{"compound": "α-cristobalite SiO2(101) slab bearing 4.9 single silanols (≡Si-OH) per square nanometer of surface", "system": "band of the O-H stretch of OH bonded to Si (one mode per cell) at the reacting site before the step O-SiMe3* + WF6 → O-WF5* + SiMe3F (earlier: SiMe3(NMe2) binds at O-H and loses NMe2 as HNMe2), simulation cell of 1.6 nm²", "method": "PBEsol", "avg. bond length (stretching bonds) [Å]": 0.975}
{"compound": "β-Si3N4(0001) with 6.0 NH2 and 6.0 NH per nm²", "system": "band of the C-C stretch of CH3 bonded to C (mixed with the N-C stretch of CH3 bonded to N; the higher in wavenumber of 2 such; 2 modes per cell) at the reacting site before the step N-Hf(NH2)(NEtMe)2* + NH3 → N-Hf(NH2)2(NEtMe)* + HNEtMe (earlier: Hf(NEtMe)4 binds at N-H and loses NEtMe as HNEtMe, then NH3 replaces the grafted group's NEtMe with NH2, releasing HNEtMe), 1.5 nm² cell", "method": "PBEsol", "avg. bond length (stretching bonds) [Å]": 1.520}
{"compound": "bare amorphous InGaZnO4", "system": "band of the antisymmetric C-H stretch of CH3 bonded to Ga (2 modes per cell) at the reacting site after the step AlMe2* → AlMe* + Me* (earlier: AlMe3 monomer dissociates at its bond to Me), 1.2 nm² cell", "method": "PBEsol", "remark": "one small patch, and a learned potential made the glass; the product may have lower forms", "avg. bond length (stretching bonds) [Å]": 1.101}